Computed values

[DFT-PBE] α-quartz-type GaAsO4 (space group P3121): cell parameter a = 5.115 Å, unit cell dimension c = 11.631 Å [lab value: a = 4.986, c = 11.375 Å (α-quartz structure, 173 K, diffraction)]
[MS2] Ru2MnGe (space group Fm-3m) (remark: in its own antiferromagnetic order): net magnetization = 0.00 μ_B/atom
[r2SCAN+rVV10 with independent particles and HSE06's gap] rock salt NaI, r2SCAN+rVV10 optimized structure: optical dielectric constant = 3.42 [lab value: electronic permittivity 2.93 (square of refractive index)]
[HSE06+D3] szomolnokite (FeSO4·H2O) (space group C2/c) (remark: D3 may have made this false): Fe spin moment = 3.47 Bohr magnetons